DFT results

We ran HSE06 on r2SCAN geometries on an O atom (bonded to 1 In and 3 Zn; to 2 In and 2 Zn without the defect; 3.21 Å from the defect) at an O vacancy holding two H (charge 0; as two H on metals; the missing O was bonded to 1 In, 1 Ga and 2 Zn; nearest metals Ga at 1.9 Å, Zn at 2.1 Å, Zn at 3.1 Å, In at 3.3 Å and In at 3.4 Å) in InGaZnO4 (amorphous, quench rate = 270 K/ps) (remark: such values missed their lab check; a learned potential made the glass; includes a lasting rearrangement of the glass) and found that its C_Q(¹⁷O) is 1.88 MHz.